First-principles data

DD-PBE0 on HSE06 geometries gives an interstitial W atom (W_i) in 4H-silicon carbide (4H phase, +3 charge state, spin-1/2 state, near-Cs symmetry) a total spin population on the C atoms of 0.43 electrons, a total spin population on the Si atoms of 0.17 electrons and a total spin population on the W atoms of 0.40 electrons.